## ferroelectric NbLiO3, point defect Ti_Nb
DFT (r2SCAN) results
remark: this charge state isn't settled
closest titanium–oxygen distance, charge state +3: 1.77 angstrom
off-center distance of the Ti dopant, charge state +3: 0.65 angstrom
closest titanium–oxygen distance, charge state +2: 1.80 angstrom
off-center distance of the Ti dopant, charge state +2: 0.60 angstrom

## initially bare cubic TaN(100), after replacing 10.4 N per nm² by O, removal of one surface atom as NO(g), 0.77 nm² cell
RPBE//r2SCAN+rVV10 results
remark: not checked against measurements; a rebuilt layer, which a real surface needn't reach; an upper bound; r2SCAN+rVV10's magnetism here may be an artefact; the starting surface has a lower form
removal energy at the easiest site found, with any ligands taken from the surface: 8.00 eV

## H-containing amorphous SiOCN (11 at.% H, simulated as Si40O40N18C10H14), one NH3 molecule, at one cell's bottleneck, in a ring of 8 Si, 2 C, 1 N and 5 O atoms, centred 2.22 Å from the nearest atom of the undisturbed glass, closest contact H to N 1.91 Å, at the transition state
r2SCAN+rVV10 results
remark: the glass is a bond-switching model
guest harm. vib. freq. (highest, glass fixed): 3570 cm⁻¹
2nd highest harmonic frequency of the guest (host atoms fixed): 3520 cm⁻¹
3rd highest harmonic frequency from the guest-only partial Hessian: 3450 cm⁻¹
4th highest harmonic frequency of the guest (host atoms fixed): 1690 cm⁻¹
5th highest harmonic frequency of the guest (host atoms fixed): 1630 cm⁻¹
6th highest harmonic frequency of the guest (host atoms fixed): 1220 cm⁻¹

## single N-for-O substitution in an amorphous oxide with cation composition In:Ga:Zn = 4:1:1, mean over 4 sites with 3 In around the replaced O
hybrid DFT (HSE06) results
remark: a learned potential made the glass; not checked against measurements, and a related check on crystals missed; the RPA puts such levels lower in energy
transition level ε(+/-) measured down from the CBM: 0.34 eV

## HfZrO4 (Cmmm), interstitial As, in the growth that favours it most, with chemical potentials relative to the elements of 0 eV for As
r2SCAN with HSE06 band edges results
remark: a lower state may be missing; not checked against measurements
energy of formation for net charge -4 with the electron chemical potential at the VBM: 21.38 eV
energy of formation for net charge -5 with the electron chemical potential at the VBM: 26.29 eV

## reaction Rh(CH2CHCH2)(CO)2* + O* → Rh(CH2CHCH)(CO)2* + OH* on the Rh(211) surface
harmonic transition-state theory on RPBE//rev-vdW-DF2 results
200 °C forward rate constant per site at unit coverages, log10(k/s⁻¹): -2.2
300 °C forward rate constant per site at unit coverages, log10(k/s⁻¹): 0.5
400 °C forward rate constant per site at unit coverages, log10(k/s⁻¹): 2.4
common logarithm of the rate constant of the back reaction in s⁻¹ per site, at 300 °C and unit coverages: -0.9

## gaseous Mo(acac)⁻, quintet, anion of: (acetylacetonato)molybdenum
ωB97X-D3(BJ) results
remark: a ground state's spin is unsure
ZPE: 3.007 eV

## zinc-blende SiGe (F-43m), (Sb_Si–B_Si) defect complex, an ordered alloy, in its lowest form at each charge
DD-r2SCAN results
remark: not checked against measurements
minimum principal component of the elastic dipole tensor for q = 0 (positive = expansive): -2.6 eV
P_2 (q = 0), elastic dipole tensor eigenvalue with P_1 ≤ P_2 ≤ P_3 (positive for expansion): -2.5 eV
largest eigenvalue of the defect force-dipole tensor at charge 0 (positive when the defect expands the lattice): -1.8 eV

## CoSi (P213), off-center H on Si's site
RPBE results
remark: not checked against measurements; it's magnetic in only some functionals
ΔE_f relative to the most stable H site (Co-rich limit set by E_f = 0 for a native defect): 0.00 eV
ΔE_f relative to the most stable H site (Si-rich limit set by E_f = 0 for a native defect): 1.61 eV
defect formation energy relative to the lowest-energy H site, with chemical potentials halfway between their extremes: 0.47 eV

## BH3 adsorbed on the bare (0001) facet of Ru, coverage 0.99 per nm², intact
vdW-DF2 results
remark: the same calculation in r2SCAN+rVV10 missed its lab check
ΔE_ads relative to ½ B2H6(g): -1.12 eV

## zinc-blende BN, point defect C_B, charge +1
DFT (PBEsol) results
d(C–N) for the 4 closest N atoms: 1.50 angstrom
radial force constant k_r between C and each of its 4 nearest N neighbours: 8.6 eV/Å²

## isolated neutral Al–Os atom pair, lowest electronic state found
scalar-relativistic r2SCAN results
energy gap between the two lowest electronic configurations found at 0.3 Å: 0.95 eV
energy gap between the two lowest electronic configurations found at 0.35 Å: 0.57 eV
energy gap between the two lowest electronic configurations found at 0.4 Å: 0.46 eV
energy gap between the two lowest electronic configurations found at 0.7 Å: 0.49 eV
energy gap between the two lowest electronic configurations found at 0.8 Å: 0.51 eV
energy gap between the two lowest electronic configurations found at 0.9 Å: 0.92 eV

## RuSi (Pm-3m), randomly placed Ru atoms on Si sites, 2.8 per 100 lattice sites, or 6% of the Si sites
DFT (PBEsol) results
smallest nearest-neighbour separation between silicon atoms: 2.74 angstrom
d_min(Si–Ru): 2.31 angstrom
smallest nearest-neighbour separation between ruthenium atoms: 2.44 angstrom

## monoclinic (P21/c) Hf0.5Zr0.5O2 with Nb on 6.25% of the cation sites and N on 3.12% of the anion sites, stress-free, one quasi-random Hf15Zr15Nb2O62N2 cell
DFT (r2SCAN) results
mean static dielectric constant at fixed strain: 19.6
smallest principal component of the clamped static dielectric tensor: 16.1
median principal value of the static relative permittivity tensor, constant strain: 20.6
highest principal static relative permittivity at constant strain: 22.1

## gas-phase reaction Ti(OMe)4 + HF → TiF(OMe)3 + MeOH
r2SCAN-D4//PBE0-D3(BJ) results
remark: not checked against measurements
molar enthalpy of reaction, Δ_rH_m, at 298 K: -49.4 kJ/mol

## α-cristobalite SiO2(101) with a surface fluorine density of 4.9 nm⁻², etch step (*O)SiF3 + HCl(g) → *OH + SiClF3(g) (HCl breaking the last Si-O back bond; once the site has reacted with 2 HF), 1.63 nm² cell
transition-state theory on RPBE//r2SCAN+rVV10 results
remark: r2SCAN+rVV10 missed its lab check on barriers
log10 of the rate of passage through the TS in s⁻¹ per free site from the gas-phase reactant at 1 Torr and 25 °C: -28.6
log10 of the rate of passage through the TS in s⁻¹ per free site from the gas-phase reactant at 1 Torr and 250 °C: -15.6
log10 of the rate of passage through the TS in s⁻¹ per free site from the gas-phase reactant at 1 Torr and 600 °C: -8.6

## bare Mo(110) versus amorphous SiO2 with 4.1 OH per nm², initial uptake of (cyclopentadienyl)tris(dimethylamido)hafnium with no inhibitor, precursor at 10 Pa
transition-state theory on rev-vdW-DF2//r2SCAN+rVV10 (no better than guessing on published processes) results
remark: this method missed its lab check on sticking probabilities; first steps on ideal surfaces, not a film's selectivity; one patch of a glass that a learned potential made; the slab has a lower form; this approach missed its lab check on selectivity; uptake on Mo(110) may be too high
log10 of the ratio of the uptake rate on Mo(110) to that on SiO2 at 150 °C: 0.0
log10 of the ratio of the uptake rate on Mo(110) to that on SiO2 at 250 °C: 0.0
log10 of the ratio of the uptake rate on Mo(110) to that on SiO2 at 350 °C: 0.0

## NH2/H-terminated Si(100)-(2×1) (one of each per dimer, all NH2 on the same side of the dimer row), band of the Si-H stretch of SiH bonded to three Si (2 modes per cell) at the reacting site after the step N-H* + MoO2Cl2 → N-MoO2Cl* + HCl, 1.2 nm² cell
r2SCAN+rVV10 results
remark: not checked against measurements; this method's intensities are noisy on Si and Ge, and weak ones by twofold or more; the product may have lower forms
infrared intensity I_⊥ (per cell, field perpendicular to the surface plane): 19 km/mol

## hydroxylated α-Al2O3(0001), with 15.3 bridging OH per nm², O atom (in C2H7OSi; bonded to H and Si; accepting an H bond from O, donating an H bond to O) of the adsorbed product of the step O-SiMe2(NMe2)* + H2O → O-SiMe2(OH)* + HNMe2 (earlier: SiMe2(NMe2)2 binds at O-H and loses NMe2 as HNMe2), coverage 0.73 per nm²
PBEsol ΔSCF on r2SCAN+rVV10 geometries results
remark: not checked against measurements; the product may have lower forms
ΔBE(O 1s) vs. gas-phase H2O (reference O bonded to 2 H): -3.79 eV

## InGaZnO4 in the amorphous phase, O atom (bonded to 1 In, 1 Ga and 2 Zn; 2.43 Å from the defect) at interstitial H (charge -1; as H on metal; nearest metals Zn at 1.7 Å, In at 1.9 Å, Zn at 2.6 Å, Zn at 3.4 Å and Ga at 3.4 Å)
LAK on r2SCAN geometries results
remark: such values missed their lab check; a learned potential made the glass; usually not the lowest form at this charge
¹⁷O QCC (C_Q): -1.95 MHz

## reaction CHCHCHCHCHO* + O* → CHCHCHCCHO* + OH* on the Cu(111) surface
optB88-vdW//rev-vdW-DF2 results
remark: not checked against measurements
reaction energy relative to isolated adsorbed species, without coadsorbate interactions: -0.08 eV

## gaseous InCl2(NH3), name: amminedichloroindium
ωB97M-V//ωB97X-D3(BJ) results
contribution of indium 5s atomic orbitals to the molecular orbital holding the excess electron in the relaxed anion: 48 %
contribution of chlorine 3p atomic orbitals to the molecular orbital holding the excess electron in the relaxed anion: 32 %
contribution of indium 5p atomic orbitals to the molecular orbital holding the excess electron in the relaxed anion: 15 %
excess-electron MO fraction outside the free atoms' occupied AO shells (optimized anion): 4 %
root-mean-square orbital radius r_rms of the excess electron (relaxed anion): 2.2 angstrom

## single F-for-O substitution in an amorphous oxide with cation composition In:Ga:Zn = 1:3:2, at an O site originally bonded to Ga at 1.86 Å, Ga at 1.87 Å, Ga at 2.19 Å, In at 2.30 Å
HISS results
remark: a learned potential made the glass; not checked against measurements; one site in one model; the ion has left its site, so it's more like an interstitial near a neutral vacancy
transition level ε(+/-) measured down from the CBM: 0.16 eV

## reaction MoH2Cp2* → MoH2(Cp)* + (Cp)* on Si-terminated tetragonal MoSi2(112)
rev-vdW-DF2 results
remark: this method missed its lab check; DFT didn't follow the whole path
activation energy from the adsorbed reactant: 1.19 eV
transition-state energy relative to the gas-phase reactant: -0.15 eV

## a-SiO2 between two W(110) contacts (1.8 extra O/nm²), O atom (bonded to 2 Si at 1.62 to 1.63 Å with an angle of 133°; 3.2 Å into the amorphous SiO2 from the electrode's outer plane) in a stack
DFT (r2SCAN) results
remark: one small model of the interface; the stack has a lower, rebuilt form
oxygen net charge from Bader partitioning of the ground-state density: -1.68 e
electron accumulation on the atom upon its core ionization, counted over bands within approx. 1 eV of the Fermi level: 0.00

## single Sn dopant replacing a host atom 5.2 Å under the Mo(111) surface
RPBE on rescaled rev-vdW-DF2 geometries results
remark: the same calculation in rev-vdW-DF2 missed its lab check on pure metals
impurity formation energy E_form for Sn in place of Mo, relative to the elemental solids α-Sn and Mo: 1.19 eV

## gas-phase dissociative electron attachment e⁻ + AlMe2(OAc) → AlMe2 + OAc⁻
CCSD(T)//ωB97X-D3(BJ) results
remark: not checked against measurements
thermochemical reaction threshold ΔE(0 K): 2.87 eV

## amorphous In-Ga-Zn oxide (In:Ga:Zn = 2:2:1), O atom (neighbours Ga at 1.85 Å (which has 4 O), Ga at 1.91 Å (5 O), In at 2.27 Å (6 O)), defect-free, quenched sample 5
LAK ΔSCF on r2SCAN geometries results
remark: not checked against measurements; a learned potential made the glass
O 1s core-level shift (CLS) from the mean O binding energy in the pristine film: 0.43 eV

## GeO2 on Ge(111), model's 74 Ge atoms bonded to four Ge in the Ge in a stack
PBEsol on HSE06 geometries results
remark: atoms' shifts narrowly missed their lab check; one small model of the interface
mean initial-state Ge 2p core-level shift (CLS), referenced to the average BE inside the Ge: -0.03 eV
lowest initial-state Ge 2p BE shift with respect to the average line position in the Ge interior: -0.31 eV
highest initial-state Ge 2p XPS chemical shift from the mean peak position inside the germanium: 0.12 eV

## In2O3 in the amorphous phase, O atom (bonded to 3 In at 2.06 to 2.21 Å), defect-free, quenched sample 4
r2SCAN with semicore states results
remark: such values missed their lab check; a learned potential made the glass
¹⁷O QCC (C_Q): 4.68 MHz

## (V, N) co-doped rutile TiO2 with 2 V replacing Ti and 2 N replacing O in 8 formula units, lowest arrangement found, stress-free, space group P1, the ideal rutile cell's axes a ≤ b, single domain at 0 K and fixed strain
DFT-LDA results
remark: the same calculation in r2SCAN+rVV10 missed its lab check; the cell is polar, so this may be a frozen ferroelectric's response; undoped rutile TiO2 comes out much too soft
dielectric constant along c between fields of ±1 MV/cm: 97.5
P_ind (1 MV/cm, c axis, stiffer polarity): 7.10 μC/cm2
stored energy density at 1 MV/cm along c (stiffer field polarity): 3.39 J/cm³
induced polarization at 1 MV/cm in the softer direction along the c axis: 9.98 μC/cm2
energy storage density at 1 MV/cm in the softer direction along the c axis: 5.33 J/cm³

## reaction CHCHCHCHC* + O* → CHCHCCHC* + OH* on the Co(0001) surface
harmonic transition-state theory on rev-vdW-DF2 results
remark: this method missed its lab check on barriers
200 °C forward rate constant per site at unit coverages, log10(k/s⁻¹): 0.1
300 °C forward rate constant per site at unit coverages, log10(k/s⁻¹): 2.4
400 °C forward rate constant per site at unit coverages, log10(k/s⁻¹): 4.0
common logarithm of the rate constant of the back reaction in s⁻¹ per site, at 300 °C and unit coverages: 5.2